Computed values

Q: What does r2SCAN with HSE06 band edges give for barium on the magnesium site in BaMg3(CO3)4 (space group R32) (under the most favorable growth conditions for the defect) (remark: further charges may be stable)?
A: The formation energy ΔEf with the Fermi level at the center of the bandgap is 2.03 eV.

Task: estimate the r2SCAN with HSE06 band edges result for a native germanium interstitial in calcium metagermanate garnet (under the most favorable growth conditions for the defect).
Answer: formation energy ΔEf with the Fermi level at the center of the bandgap 2.78 eV

Task: estimate the r2SCAN with HSE06 band edges result for a native rubidium interstitial in RbBe2P3O10 (space group C2/c) (under the most favorable growth conditions for the defect) (remark: further charges may be stable).
Answer: formation energy ΔEf with the Fermi level at the center of the bandgap 2.21 eV

Q: What does r2SCAN+rVV10 with HSE06 band edges give for Nb on V's site in beta-V2O5 (space group P21/m) (site 2e at 0.2 0.25 0.4, in equilibrium with the phases into which the crystal would decompose)?
A: The formation energy ΔEf with the Fermi level at the center of the bandgap is 0.60 eV.

Task: estimate the r2SCAN with HSE06 band edges result for Mo on V's site in YVO4 (space group Cmcm) (in the growth that favours it most) (remark: further charges may be stable).
Answer: formation energy ΔEf with the Fermi level at the center of the bandgap -0.48 eV

Task: estimate the r2SCAN+rVV10 with HSE06 band edges result for vanadium on the tellurium site in ScVTe2O8 (space group P21/c) (Wyckoff site 4e at 0.35, 0.74, 0.28, growth conditions giving the lowest defect formation energy).
Answer: formation energy ΔEf with the Fermi level at the center of the bandgap 1.47 eV

Q: What does r2SCAN with HSE06 band edges give for bismuth on the scandium site in monoclinic perovskite bismuth scandate (4c site at fractional coordinates (0.25, 0.25, 0), growth optimized for forming this defect) (remark: further charges may be stable)?
A: The formation energy ΔEf with the Fermi level at the center of the bandgap is 1.24 eV.

Task: estimate the r2SCAN with HSE06 band edges result for barium-site lanthanum in BaSm2PtO5 (space group P4/mbm) (under the most favorable growth conditions for the defect) (remark: further charges may be stable).
Answer: formation energy ΔEf with the Fermi level at the center of the bandgap 1.68 eV